Calculated properties

isolated O⁰–Na⁰ atom pair, lowest electronic state found, relative to the separated-atom limit
functional: scalar-relativistic r2SCAN
remark: not checked against measurements
interaction energy (0.3 Å apart): 945.5 eV
interaction energy (0.35 Å apart): 656.2 eV
interaction energy (0.4 Å apart): 462.5 eV
interaction energy (0.45 Å apart): 330.5 eV
interaction energy (0.5 Å apart): 239.4 eV
interaction energy (0.6 Å apart): 131.1 eV

an isolated pair of neutral Br and Lu atoms, lowest electronic state found, relative to the separate atoms
functional: scalar-relativistic r2SCAN
remark: not checked against measurements
interaction energy (0.35 Å apart): 8544.8 eV
interaction energy (0.4 Å apart): 5799.4 eV
interaction energy (0.45 Å apart): 4076.9 eV
interaction energy (0.5 Å apart): 2935.4 eV
interaction energy (0.6 Å apart): 1551.2 eV
interaction energy (0.7 Å apart): 858.3 eV

an isolated pair of neutral F and Ti atoms, lowest electronic state found, relative to the separate atoms
functional: scalar-relativistic Hartree-Fock
remark: not checked against measurements
interaction energy (0.125 Å apart): 9898.3 eV
interaction energy (0.15 Å apart): 7232.8 eV
interaction energy (0.2 Å apart): 4173.0 eV
interaction energy (0.25 Å apart): 2598.8 eV
interaction energy (0.3 Å apart): 1728.3 eV
interaction energy (0.35 Å apart): 1215.4 eV

isolated Be⁰–Hf⁰ atom pair, lowest electronic state found, relative to the separated-atom limit
functional: scalar-relativistic LDA
remark: not checked against measurements
interaction energy (0.45 Å apart): 630.2 eV
interaction energy (0.5 Å apart): 458.5 eV
interaction energy (0.6 Å apart): 257.5 eV